Calculated properties

formula; symmetry; system; theory; result
yttrium scandium nitride YSc2N3; P-3m1, trigonal; -; PBEsol; density of states within about 0.4 eV of the Fermi level 0.044 states/eV per atom
gallium aluminum arsenide GaAl2As3; Cmc2_1, orthorhombic; (100) surface, 12.0 Å thin film; r2SCAN; surface energy 0.79 J/m²
vanadium boride V5B6; Cmmm, orthorhombic; Fe-on-vanadium substitution (Fe(V)) (site 2 of 3), 1/20 substitution; r²SCAN+rVV10; "density of states within about 0.4 eV of the Fermi level 0.361 states/eV per atom; spin polarisation near the Fermi level -0.28 %; net spin moment of the cell 2.755 μB; largest spin moment on one atom 2.348 μB"
Sc-In compound Sc2In3; P4/m, tetragonal; neutral In vacancy (V(In)) (next to 8 In and 4 Sc), 30-atom host supercell; HSE06; density of states within about 0.4 eV of the Fermi level 0.483 states/eV per atom